Computed values

We ran rev-vdW-DF2 on the reaction CH2CHO* → CH2CH* + O* on Mo(110) and found that its transition-state C–O bond length for the bond being broken is 1.70 Å, its absolute value of the transition-state imaginary frequency, frozen slab is 378 1/cm, its Q$_{ads}$^TS (Bader, net) is -1.43 e and its zero-point energy correction to the forward activation energy is -0.08 eV.
We ran r2SCAN+rVV10 on monoclinic (P21/c) HfO2 with Ba on 3.12% of the cation sites and compensating vacancies on 1.56% of the O sites (clamped to the polar phase's (001) plane at +2% biaxial strain, in its own lowest orientation, one quasi-random Hf31BaO63 cell) and found that its V/N$_{cation}$ is 34.67 Å3 and its mean in-plane stress (tensile positive) is -0.8 GPa.
When a single adsorbed Rh atom on Rh(111) surface-alloyed with Pd to 25% of the top layer is calculated with transition-state theory on RPBE with PBEsol's prefactor (remark: not checked against measurements; functionals disagree on its spin; the added element's arrangement is assumed), the rate constant k$_{hop}$(25 °C) per path, easiest direction is 17000 s⁻¹, the rate constant k$_{hop}$(100 °C) per path, easiest direction is 730000 s⁻¹, the rate constant k$_{hop}$(250 °C) per path, easiest direction is 5.3e+07 s⁻¹ and the rate constant k$_{hop}$(400 °C) per path, easiest direction is 5.8e+08 s⁻¹.
We ran DFT (PBEsol) on charge-compensated In-doped tetragonal HfO$_2$ (P42/nmc) with In on 12.5% of cation sites and vacancies on 3.12% of O sites (no applied stress, one SQS realization with cell contents Hf$_{28}$In$_4$O$_{62}$) (remark: not checked against measurements; the tetragonal cell is distorted, and is tetragonal only on average; the cell is held, and may deform if free) and found that its mean electronic dielectric constant is 5.12.
When the point defect Pd$_{\mathrm{Al}}$ in α-aluminium oxide (spin-polarized, total moment 1 μB at charge state 0 and 2 μB at charge state -1) is calculated with HSE06 hybrid DFT (remark: the carrier changes its orbital on the way; such barriers missed their lab check, and real ones can be far lower), the electron capture barrier E$_b$ (classical, CCD, initial charge state q = 0) is 1.43 eV, the E$_b$ (Marcus), electron capture, q = 0 is 1.66 eV and the non-radiative hole-capture barrier by Marcus theory, starting from charge state -1 is 0.83 eV.
When the band of the O-C stretch of CH3 bonded to O (mixed with the Hf-O stretch of O bonded to C and Hf; the highest in wavenumber of 3 such; one mode per cell) at the reacting site after the step O-H* + Hf(OMe)4 → O-Hf(OMe)3* + MeOH on SiO$_2$(101) (α-cristobalite, 4.9 single silanols/nm²) (A$_{cell}$ = 1.6 nm²) is calculated with DFT (PBEsol) (remark: the product may have lower forms), the mean bond length ⟨r⟩ of the stretching bonds is 1.394 Å.
When a free-standing 1.13 nm thick (112) film of NbAs [I41md] (10 atomic layers, unlike faces with the top one Nb-terminated, 300 K, current along [11-1]) is calculated with r2SCAN meta-GGA (remark: not checked against measurements; magnetic here, unlike the bulk, perhaps spuriously; functionals differ widely on its moments; very sensitive to the Fermi level), the ballistic electrical conductance per unit width with a rigid -0.2 eV shift of the Fermi level is 2.00 G₀/nm, the ballistic electrical conductance per unit width with a rigid -0.1 eV shift of the Fermi level is 1.18 G₀/nm, the ballistic electrical conductance per unit width with a rigid +0.1 eV shift of the Fermi level is 2.02 G₀/nm and the ballistic electrical conductance per unit width with a rigid +0.2 eV shift of the Fermi level is 2.91 G₀/nm.
When the aqueous cleavage of the Hf-N bond of Hf(NH2)3-NHHf(NH2)3 (a cluster model of a nitrogen-rich nitride of Hf) by H3PO4 (extra explicit H2O: 3, etchant: 1 mol/L, path: alternative to lowest found, mechanism: metal binds incoming group first) is calculated with ωB97M-V/C-PCM//B3LYP-D4 (remark: this method missed its lab check; the metal has fewer neighbors than in many solids, so may react far more easily than its film; the metal may hold too few waters; ωB97M-V's barriers on metals are below measured ones; forms with a further bridge, which can be much lower, were left out), the ΔG‡ at 25 °C (maximum rise in G from the reactants or any prior minimum) is 90.9 kJ mol⁻¹.
We ran rev-vdW-DF2//r2SCAN+rVV10 on the reaction SiH2Cl* → SiH2* + Cl* (decomposition of an adsorbed fragment; the group's Cl moves to a surface Si atom that is three or more bonds from its site, and its Si atom bonds to a surface Si atom that is two bonds from its site) at the two atoms of one dimer (Si-SiH2Cl and Si-Cl) on otherwise clean Si(001)-2×1 with in-plane strain ε∥ = −3.0% (lateral cell area of 2.22 nm²) (remark: r2SCAN+rVV10 missed its lab check on barriers; a state with two lone dangling bonds may have a lower, spin-polarized form) and found that its forward activation energy is 0.46 eV and its barrier for the reverse reaction is 0.73 eV.
We ran r2SCAN+rVV10 on a C atom (in C4H10Al; bonded to 3 H and C; C-C 1.53 Å) of reacted AlEt3 (split into C4H10Al (on O) and C2H5 (on Ga)) on InGaZnO$_4$ (amorphous, 6.9 surface OH per nm²) (coverage 0.86 × 10¹⁴ cm⁻²) (remark: one small patch, and a learned potential made the glass; the surface is metastable, as it has a lower form; other products may be lower) and found that its carbon–hydrogen bond length is 1.09 Å and its vertical distance above the highest heavy atom of the adsorbate-free surface is 2.1 Å.
We ran HISS on O_i in amorphous In$_2$O$_3$ (at a site where it relaxes in charge state 0 to a peroxide ion, with O–In bonds of 2.13 and 2.21 Å on one O and 2.18 and 2.28 Å on the other) (remark: a learned potential made the glass; not checked against measurements, and a related check on crystals missed; a single hole may be bound too weakly; one site in one model) and found that its effective electron correlation energy (U) is -1.00 eV.
When the point defect Ba$_{\mathrm{Hf}}$ in baddeleyite-type hafnium dioxide (spin-polarized, total moment 0 μB at charge state 0 and 1 μB at charge state -1) is calculated with r2SCAN meta-GGA (remark: one charge is never the lowest (negative U); the host also self-traps holes; such energies were too low in their lab check), the vertical optical ionization energy, hole to the valence band, initial charge state 0 is 4.39 eV.
When the gas-phase reaction Mo(MeCp)(CO)2(NO) + Si(OH)(NH2)3 → Mo(OSi(NH2)3)(CO)2(NO) + MeCpH (second reactant: a molecular model of a silanol on nitride; surface modeled: silicon nitride; MeCpH: 1-methylcyclopentadiene) is calculated with transition-state theory with Eckart tunneling on PBE0-D3(BJ)//ωB97X-D3(BJ) (remark: not checked against measurements; another of the model's groups binds in the highest saddle, which may lie too low; part of the path wasn't followed, so the barrier may be higher), the log10(k$_∞$/cm³ molecule⁻¹ s⁻¹) at 100 °C is -25.2, the log10(k$_∞$/cm³ molecule⁻¹ s⁻¹) at 200 °C is -23.5, the log10(k$_∞$/cm³ molecule⁻¹ s⁻¹) at 300 °C is -22.4 and the log10(k$_∞$/cm³ molecule⁻¹ s⁻¹) at 400 °C is -21.6.
We ran ωB97M-V/C-PCM//B3LYP-D4 on the aqueous HF$_2$⁻ etch step on SiN_x (cage cluster Si$_4$(NH)$_6$, Si-N bond broken at corner SiH-NH, other corners H-passivated) (3 extra explicit H2O, [etchant] = 1 M, associative alternative to the lowest pathway found) (remark: this method missed its lab check; ωB97M-V's Si-N barriers are far below those from measured etch rates) and found that its ΔG‡ at 25 °C (maximum rise in G from the reactants or any prior minimum) is 62.4 kJ mol⁻¹.
We ran HSE06 (relaxed in HSE06) on a substitutional fluorine impurity (F_O) in amorphous In-Ga-Zn-O of composition In:Ga:Zn = 1:1:4 (E$_F$ = E$_C$, with ½F$_2$ and ½O$_2$ as reference states) (remark: a learned potential made the glass; not checked against measurements) and found that its root-mean-square deviation of the formation energy from its site average, charge +1 is 0.30 eV.
When an O atom (bonded to 4 In; 3.40 Å from the defect) at an O vacancy (charge 0; the missing O was bonded to 3 In; nearest metals In at 1.8 Å, In at 2.2 Å, In at 2.3 Å, In at 2.8 Å and Ga at 3.8 Å) in a-InGaO (In:Ga = 3:1) is calculated with LAK on r2SCAN geometries (remark: such values missed their lab check; a learned potential made the glass), the electric quadrupole coupling constant C_Q of the O-17 nucleus is 1.97 MHz.
When an O vacancy occupied by two H in amorphous In-Ga-Zn oxide with In:Ga:Zn = 1:1:2 is calculated with r2SCAN meta-GGA (remark: a learned potential made the glass; not checked against measurements; in r2SCAN it would probably ionise first at some sites), the σ of the lowest single-hop E$_m$ over sites (H transfer from metal to metal, charge 0) is 0.41 eV, the scatter across sites (one standard deviation) of the lowest single-hop barrier to association of two cation-bound H atoms into H$_2$ in charge state 0 is 0.32 eV and the site-to-site variation (1σ) in the lowest single-hop activation barrier for 2 metal–H → metal–H + hydroxyl with net charge 0 is 0.42 eV.
When the reaction HfCp(OMe)3 → Hf(C5H5)(OMe)2* + OMe* (HfCp(OMe)3 = (cyclopentadienyl)trimethoxohafnium) at a full inhibitor layer of acetic acid (bound by AcOH → C2H3O2* + ½ H2; 7.4 per nm²), less one molecule per cell, on bare W(110) surface (slab cell with a surface area of 1.48 nm²) is calculated with rev-vdW-DF2//r2SCAN+rVV10 (remark: not checked against measurements; from a constrained structure, not a true saddle; the inhibitors move aside, over an unknown barrier), the ΔE‡ relative to the separated reactants is 3.46 eV, the activation barrier from the adsorbed state is 3.66 eV and the ΔE$_{TS}$, inhibited minus uninhibited surface, each at its best site is 6.23 eV.
We ran r2SCAN meta-GGA on Pd substituting for Cu at an extrinsic stacking fault (ESF) on (111) in copper [Fm$\bar{3}$m, #225] and found that its Bader charge of Pd at the site nearest the fault plane is -0.41 e, its distance between palladium and its closest atom, for Pd on the site nearest the fault plane is 2.566 Å, its net atomic charge of Pd from Bader analysis, far from the fault is -0.41 e, its shortest bond length of Pd in the bulk-like region away from the fault is 2.567 Å and its relaxation volume far from the fault is 4.1 Å3.
When an O atom (neighbours Zn at 1.94 Å (which has 4 O), Ga at 1.99 Å (5 O), In at 2.19 Å (6 O), In at 2.37 Å (6 O); 1.52 Å from the defect) at an O vacancy (charge +2; the missing O was bonded to 3 In and 1 Zn; nearest metals Zn at 2.1 Å, In at 2.2 Å, In at 2.3 Å, In at 2.3 Å and Ga at 3.4 Å) in amorphous In-Ga-Zn-O (In:Ga:Zn = 10:1:1) is calculated with LAK ΔSCF on r2SCAN geometries (remark: not checked against measurements; a learned potential made the glass; without the cell's charged background, about 0.2 eV higher per unit of positive charge), the O 1s BE shift vs. mean O BE of the defect-free film is 0.34 eV.
When an O atom (bonded to 3 In and 1 Zn at 2.04 to 2.16 Å) in amorphous In-Ga-Zn-O (In:Ga:Zn = 2:1:1) (sample 2, generated by quenching, no defect introduced) is calculated with LAK on r2SCAN geometries (remark: such values missed their lab check; a learned potential made the glass), the electric quadrupole coupling constant C_Q of the O-17 nucleus is -3.15 MHz.
When RuF5* + Al* → RuF4* + AlF* on Ru(0001) is calculated with harmonic transition-state theory on optB88-vdW//rev-vdW-DF2 (remark: the same calculation in rev-vdW-DF2 missed its lab check on barriers; further bonds break past the saddle), the log₁₀(k$_1$/s⁻¹), forward step, per site with θ = 1 for each adsorbed reactant, T = 200 °C is 11.8, the log₁₀(k$_1$/s⁻¹), forward step, per site with θ = 1 for each adsorbed reactant, T = 300 °C is 12.0, the log₁₀(k$_1$/s⁻¹), forward step, per site with θ = 1 for each adsorbed reactant, T = 400 °C is 12.1 and the common logarithm of the rate constant of the back reaction in s⁻¹ per site, at 300 °C and unit coverages is -7.5.
When the reaction Si-N + HF → Si-F + H-N of one molecule with one Si-N bond in a-Si$_3$N$_4$ (single 1.78 Å bond picked for low TS energy, attacked Si 4-fold coordinated by N, leaving N 3-fold coordinated by Si with its other bonds at 116° and 125° to this one) is calculated with PBE0-D3(BJ) on r2SCAN+rVV10 geometries (remark: barely checked against measurements; a learned potential made the glass; probably about 0.2 eV too low, to judge by coupled cluster on molecules; next to no barrier is left with zero-point energy; the attacked bond doesn't fully break), the transition-state energy above the molecule's lowest state beside the bond is 0.11 eV.
We ran optB88-vdW//rev-vdW-DF2 on the reaction H2* → 2 H* on Si-terminated tetragonal MoSi2(112) precovered with 16.9 Si per nm² (lateral cell area: 1.24 nm²) (remark: the same calculation in rev-vdW-DF2 missed its lab check on clean surfaces' barriers; the surface itself rearranges; the layer rearranges into a lower form than its reference; the layer has a lower arrangement that the search missed; counts from the reactant's rearranged layer) and found that its reaction barrier measured from the adsorbed reactant is 0.81 eV and its reverse activation barrier from the separately adsorbed products is 2.18 eV.